We ran r²SCAN on Zr_La–Hf_La in hexagonal lanthana (#164) (+2 charge state, on the oxygen site with 4 lanthanum neighbors between 2.37 and 2.45 Å) (remark: such values missed their lab check, which had only other elements) and found that its initial-state La 3d binding-energy shift from the perfect crystal (mean over 2 atoms 2.8 Å from the defect's centre) is 0.39 eV, its initial-state La 3d binding-energy shift from the perfect crystal (one atom 4.0 Å from the defect's centre) is 0.17 eV and its initial-state La 3d binding-energy shift from the perfect crystal (mean over 2 atoms 5.4 Å from the defect's centre) is 0.47 eV.